Simulation summary

[PBEsol on HSE06 geometries] wurtzite AlN [P63mc], Mo on Al's site, charge -1, spin 2, about C1 symmetry, nucleus: N with 3 Al at 1.86 Å and 1 Mo at 2.12 Å, 2.12 Å from the atom with the most spin: isotropic ¹⁴N hfcc = -1.58 MHz, nitrogen-14 anisotropic hyperfine parameter (A∥ − a)/2 = -0.73 MHz, quadrupolar coupling constant C_Q for nitrogen-14 = 0.74 MHz, spin-up minus spin-down electron count in the atom's Voronoi cell = 0.137 electrons